Computed values

Q: What does BLYP give for I_Se (site 3 of 3) in ordered TaS0.5Se1.5 [No. 156] (on 1 of 12 sublattice sites) (remark: doubtful: it includes the strain energy of another functional's geometry)?
A: The substitutional energy is 0.27 eV.